At the vdW-DF2 level, ZrCp(NMe2)3 adsorbed on bare NiSi(010), in the setting Pnma, whose b is the shortest axis (associative (non-dissociative) adsorption at 0.44 nm⁻²) (remark: not checked against measurements; the thin slab distorts; the surface is metastable, as it has a lower form) shows an adsorption energy, defined as E(adsorbate/surface) − E(surface) − E(free adsorbate) of -0.92 eV.
According to ωB97M-V//r2SCAN+rVV10, the ligand transfer F* + SiCl4 → Cl* + SiFCl3, which hands Cl to a top Al atom (originally bonded to 6 F) on 6-coordinate surface site on α-AlF3(01-12) (surface unit cell of 1.92 nm²) (remark: not checked against measurements) has a pre-reaction adsorption energy, negative for a bound state of -0.67 eV, a ΔE (separated reactants → separated products) of -0.21 eV, an energy of reaction from the isolated reactants to the adsorbed products, without desorption of -1.28 eV and a ΔE_des of the gaseous product of 1.07 eV.
At the transition-state theory on r2SCAN+rVV10 level, the reaction Hf(NMe2)4 → C8H23HfN4* + H* (by C-H scission; Hf(NMe2)4 = tetrakis(dimethylamido)hafnium) at a full inhibitor layer of acetic acid (bound by AcOH → C2H3O2* + ½ H2; 7.6 per nm²), less one molecule per cell, on bare ruthenium(0001) (surface cell area 1.57 nm², p = 10 Pa) (remark: not checked against measurements; a product has no bond to the surface, and might desorb; an unconfirmed saddle; with estimated vibrations) shows a log10 of the rate constant of the reverse reaction in s⁻¹ at 250 °C of 11.5.
At the r2SCAN level, a Ga atom (bonded to 5 O; 3.24 Å from the defect) at an O vacancy (charge 0; the missing O was bonded to 3 In and 1 Ga; nearest metals In at 1.5 Å, Ga at 1.8 Å, In at 2.6 Å, In at 2.7 Å and Ga at 3.2 Å) in low-density amorphous InGaZnO4 (5.53 g/cm³) (remark: not checked against measurements; a learned potential made the glass; includes a lasting rearrangement of the glass; with the core hole its sign may differ) shows a Ga 1s XPS binding energy shift (initial-state approximation) referenced to the mean of all Ga sites in the defect-free film of 0.39 eV and a Ga 1s binding energy shift without final-state effects, relative to the same atom in the absence of the defect of 0.18 eV.
At the transition-state theory on rev-vdW-DF2//r2SCAN+rVV10 level, bis(ethylcyclopentadienyl)ruthenium adsorbed on a full inhibitor layer of bis(dimethylamino)dimethylsilane (bound by SiMe2(NMe2)2 → SiC4H12N* + C2H6N*; 1.1 per nm²) on bare TiN(100) slab (1.78 nm² surface unit cell) (remark: not checked against measurements; with estimated vibrations) shows a decadic logarithm of the molecular desorption rate constant in s⁻¹ at 150 °C of 11.8.
According to r2SCAN on r2SCAN+rVV10 geometries, an N atom (in C4H12N2Zr; bonded to 2 C and Zr; one of 2 alike) of the adsorbed product of the step O-H* + O-Zr(NMe2)3* → (O)2Zr(NMe2)2* + HNMe2 (earlier: Zr(NMe2)4 binds at O-H and loses NMe2 as HNMe2) on amorphous SiO2 with 4.1 OH per nm² (coverage 0.69 per nm²) (remark: one small patch, and a learned potential made the glass; the surface is metastable, as it has a lower form; the product may have lower forms) has a ground-state q_Bader(N) of -1.29 e, a Bader atomic charge q(N) in the core-hole final state, hole charge counted of -1.20 e, a Bader electrons gained by the adsorbate upon core-hole creation (overestimates the charge transfer) of 0.15 and a CLS_max − CLS_min for N 1s over like atoms (initial state) of 0.23 eV.
At the LAK + Boltzmann transport level, fcc-Cu(111) with post-deposition-annealed O, 12.4 atoms/nm² placed at random (mean over 2 configurations, 89 Å² surface unit cell) (remark: the same calculation in r2SCAN missed its lab check; some of the deposited atoms didn't stay) shows a diffusivity of surface scattering, 1 - p (0 if perfectly specular) of 0.738 and a slope of film resistivity versus inverse thickness per surface, thick-film limit of 8.67 μΩ cm nm.
According to PBEsol on r2SCAN+rVV10 geometries, wurtzite AlN with Ge replacing Al at the 180° domain wall on (10-10) (zigzag IDB*, defect charge +1 e, 1 defect/93 Å² of domain wall, wall constrained to stay flat while moving) (remark: not checked against measurements; uncorrected for its images' field, which can attract the wall) has a migration barrier for the domain-wall step through the defect, easier direction of 3.071 eV, a harder-direction activation barrier for a domain-wall step across the defect of 3.192 eV, a highest overall energy barrier for domain-wall motion past the defect in the easier direction of 3.177 eV and an overall DW propagation barrier across the defect site (harder direction) of 3.192 eV.
At the transition-state theory on r2SCAN+rVV10 level, the reaction Hf-O + H2O → Hf-OH + H-O of one molecule with one Hf-O bond in amorphous phase of HfO2 (attack at Hf 7-fold coordinated by O, leaving O 2-fold coordinated by Hf with a 113° bond angle, one 1.92 Å bond chosen for low TS and product energies) (remark: not checked against measurements; a learned potential made the glass; other bonds change too; the search is unsure in glasses with a metal; the attacked bond doesn't fully break; no tunnelling or back reaction) shows a lg k at 400 °C (rate constant k in s⁻¹, reactant molecule already beside the bond) of 12.1, a log10 of the reaction rate per bond in s⁻¹ at 400 °C, in equilibrium with the gas at 1 bar of 12.0, a lg k at 900 °C (rate constant k in s⁻¹, reactant molecule already beside the bond) of 12.5 and a log10 of the reaction rate per bond in s⁻¹ at 900 °C, in equilibrium with the gas at 1 bar of 9.4.
At the ωB97M-V/SMD//B3LYP-D4 level, the aqueous cleavage of the Mo-O bond of MoO2(OH)-OMoO2OH (a cluster model of MoO3) by H3PO4 (3 further explicit waters, etchant at 1 mol/L, a path on which the metal first binds the new group) (remark: this method missed its lab check; the metal has fewer neighbors than in many solids, so may react far more easily than its film; the metal may hold too few waters; ωB97M-V's barriers on metals are below measured ones; forms with a further bridge, which can be much lower, were left out) shows a gas-phase electronic contribution to the activation free energy at 25 °C of -165.8 kJ/mol, a continuum solvation correction ΔΔG_solv to the free-energy barrier at 25 °C of 127.3 kJ/mol, a zero-point correction to the Gibbs free energy barrier at 25 °C of 5.5 kJ/mol, a thermal contribution to the activation enthalpy (excluding zero-point energy) at 25 °C of -4.0 kJ/mol and an entropy correction (-TΔS) to the Gibbs activation energy at 25 °C of 66.2 kJ/mol.
According to r2SCAN with semicore states, an O atom (bonded to 1 In and 2 Ga at 1.83 to 2.16 Å) in amorphous In-Ga-Zn oxide (In:Ga:Zn = 2:3:1) (defect-free, quenched sample 1) (remark: such values missed their lab check; a learned potential made the glass; the sign means little, as η is near 1) has a ¹⁷O NMR quadrupolar coupling parameter C_Q of 3.72 MHz.
At the HSE06 (partly with r2SCAN force constants) + T-matrix and Boltzmann transport level, the N_O defect in m-ZrO2 (three-coordinate oxygen site, charge state -1, defect density 1 × 10^20 cm^-3, without electron-phonon scattering, orientationally averaged) (remark: the same calculation in r2SCAN missed its lab check on dopants that give free carriers; the defect's scattering is probably a little low; the host's anharmonic force constants fit less well than usual) shows a lattice thermal conductivity reduction at room temperature of 2.3 % and a 300 K thermal resistivity rise due to defects of 2.1 m K/kW.
At the r2SCAN+rVV10 level, polar orthorhombic (Pca21) Hf0.5Zr0.5O2 with Sc on 12.5% of the cation sites and compensating vacancies on 3.12% of the O sites (biaxially strained (-2%) (111) film, one Hf14Zr14Sc4O62 special quasi-random supercell, monodomain state, direction 1 the long axis and direction 3 the polar axis, with P measured from fluorite) (remark: not checked against measurements; the polar phase is strongly distorted) shows an elastic modulus C44 of 63 GPa, an elastic modulus C55 of 63 GPa and an elastic modulus C66 of 91 GPa.
At the B2GP-PLYP-D3(BJ)//ωB97X-D3(BJ) level, the dipolar dissociation (DD) channel e⁻ + NiCl2(C2H4) → Cl⁻ + [NiCl(C2H4)]⁺ + e⁻ (gas phase) (remark: not checked against measurements) shows a thermodynamic threshold energy at 0 K of 7.76 eV.
According to rev-vdW-DF2, single Pb atom on suspended single-layer 1H-TaS2 with one V_S in the top face (at the site where it settles coming from above) (remark: the same calculation in r2SCAN+rVV10 missed its lab check) has a z (mid-plane of the sheet = 0) of 2.64 Å.
According to HSE06, the Si-for-C substitution in the near-interface region of the SiO2/4H-SiC(11-20) stack (2.0 Å into the 4H-SiC from interface 2, at a site bonded to 4 Si, Fermi level at the VBM of 4H-SiC, against Si and graphite) (remark: one site in one model; includes a wider rearrangement of the stack; not converged with the cell's size; its depth differs with its charge; not checked against measurements) has a defect formation energy in charge state +2 of 0.70 eV.
At the harmonic transition-state theory on rev-vdW-DF2 level, the reaction MoOCl4* + Zn* → MoOCl3* + ZnCl* on Mo(110) (remark: this method missed its lab check on barriers; only an estimate, as no saddle converged) shows a 200 °C forward rate constant per site at unit coverages, log10(k/s⁻¹) of 11.1, a 300 °C forward rate constant per site at unit coverages, log10(k/s⁻¹) of 11.3, a 400 °C forward rate constant per site at unit coverages, log10(k/s⁻¹) of 11.4 and a log10 of the site-normalized backward rate constant in s⁻¹ at unit coverages, 300 °C of 7.4.
At the r2SCAN+rVV10 level, the band of the antisymmetric Mo-F stretch of F bonded to Mo (mixed with the wag of NH2 bonded to Si; motion of the slab's own bonds; 5 modes per cell) at the reacting site before the step N-MoF5* + N2H4 → N-MoF4(NHNH2)* + HF (earlier: MoF6 binds at N-H and loses F as HF; one surface proton had also moved) on β-Si3N4(0001) functionalized with NH2 at 6.0/nm² and NH at 6.0/nm² (1.5 nm² supercell) shows a ⟨d⟩ of the stretching bonds of 1.901 Å and a Cartesian spring constant between the bonded atoms along the internuclear axis of 16.9 eV/Å².
According to LDA, HfO2 (Pca2₁) doped with Ti at 12.5% of the cation sublattice (σ = 0, Hf28Ti4O64 SQS (one configuration), monodomain, direction 1 = longest axis, direction 3 = +P defined from the fluorite structure) (remark: not checked against measurements) has an elastic modulus C44 of 91 GPa, an elastic modulus C55 of 95 GPa and an elastic modulus C66 of 139 GPa.
At the HSE06 on r2SCAN+rVV10 geometries level, the 180° domain wall on (21-30) in wurtzite BeO (an IDB* with a kink every 2½ cells, whose step moves those kinks) (remark: not checked against measurements) shows a domain wall energy of 233.1 mJ/m² and an areal energy barrier for rigid domain-wall motion by one step of 194.4 mJ/m².
According to LDA, wurtzite AlN with Dy on 33.3% of the cation sites (stress-free, one quasi-random Al32Dy16N48 cell, uniform polarization reversal through the layered hexagonal structure) (remark: the same calculation in r2SCAN+rVV10 missed its lab check; real films switch at far lower fields) has an intrinsic coercive field for forward switching, from the steepest slope of the energy path of 21.3 MV/cm and an intrinsic switching field from the maximum slope of the energy path, backward of 22.7 MV/cm.
At the ωB97M-V//ωB97X-D3(BJ) level, the gas-phase dissociation SnMe3(SiMe3)⁺ → SnMe3 + SiMe3⁺ (remark: not checked against measurements) shows an E_diss at 0 K of 1.43 eV.
According to r2SCAN + T-matrix and Boltzmann transport, aluminum vacancies in zincblende AlAs (defect charge -3, carrier-phonon scattering not included) (remark: this method missed its lab check on dopants that give free carriers; the defect's scattering is probably a little low; the change in the bonds probably reaches beyond the atoms calculated; a lower structure may have been missed; this charge state may not be the stable one) has a κ_lat(300 K) at a defect concentration of 1×10¹⁷ cm⁻³ of 99.8 W m⁻¹ K⁻¹, a lattice component of the thermal conductivity at room temperature with 1 × 10¹⁸ defects per cm³ of 94.3 W m⁻¹ K⁻¹, a lattice thermal conductivity at room temperature for a defect concentration of 1 × 10¹⁹ cm⁻³ of 68.4 W m⁻¹ K⁻¹, a phonon thermal conductivity at room temperature and a defect density of 1 × 10²⁰ cm⁻³ of 29.8 W m⁻¹ K⁻¹ and a κ_L at room temperature with 1 × 10²¹ defects/cm³ of 10.3 W m⁻¹ K⁻¹.
At the rev-vdW-DF2 level, the step Co(CH3CH(CH2)NC(CH3)NCH(CH3)CH3)* → Co* + CH3CH(CH2)NC(CH3)NCH(CH3)CH3* on the (100) face of CoSi, Co/Si-terminated (remark: this method puts whole depositions too far uphill) shows a Δ_rE for separately adsorbed species of 0.37 eV.
At the r2SCAN+SOC level, CaRh3B2 [P6/mmm, no. 191] (cell and coordinates from the r²SCAN meta-GGA) shows an average Fermi velocity of 6.67 ×10⁵ m/s.
At the r2SCAN-D4//ωB97X-D3(BJ) level, gaseous Nb(SH)2⁺ (triplet, cation of: bis(sulfanyl)niobium) (remark: the singlet is spin-contaminated, so the true gap is probably about twice this) shows a ΔE_elec(singlet − triplet) of 0.28 eV.
According to ωB97X-D3(BJ), gaseous RuF(CO)4⁺ (singlet, cation of: tetracarbonylfluororuthenium) has a θ_max(C–Ru–F) of 163 degrees.
At the r2SCAN with HSE06 band edges + a hydrogenic model with r2SCAN's band mass level, the Cl_O defect in periclase (MgO) (remark: the host's gap may be too narrow; this method missed its lab check) shows a (+1/0) defect level above the top of the valence band of 6.49 eV and a (+1/0) defect level below the bottom of the conduction band of 0.05 eV.
At the r2SCAN level, Nb [Im-3m, no. 229] (pure shear stress on the (112) plane in the [-1-11] direction) (remark: the structure may change to another form before the highest stress) shows a relative volume change at 14% shear strain of 0.6 %, a relative volume change at 17.5% shear strain of 0.8 %, a relative volume change at 21% shear strain of 1.2 %, a relative volume change at 22.8% shear strain of 1.3 % and a relative volume change at 24.5% shear strain of 1.5 %.
At the r2SCAN + T-matrix level, the B_Sb defect in cubic AlSb (net charge -2 e) (remark: not checked against measurements; the defect's scattering is probably a little low; a weak resonance can come from the cell's size) shows a ν_res for phonon scattering of 3.2 THz.
According to r2SCAN, N at O's lattice site in an m-HfO2(010) stack between TiN(001) electrodes, excess O 7.5 nm⁻² (1.5 Å from the outermost electrode layer at interface 1, site with 1 Hf + 1 Ti nearest neighbours, areal density 9.4×10¹³ cm⁻²) (remark: one site in one model; includes a wider rearrangement of the stack; only its sign was checked against measurements) has a change in electron barrier height, ΔΦ_B,n (positive = higher EWF) of 0.05 eV.
According to r2SCAN, Mo at the Σ5 (310)[001] symmetric tilt grain boundary in fcc Rh (1.09 solute atoms per nm²) (remark: this method missed its lab check) has a strongest-binding-site segregation energy, relative to the most stable site in bulk Rh (negative if bound) of -0.21 eV.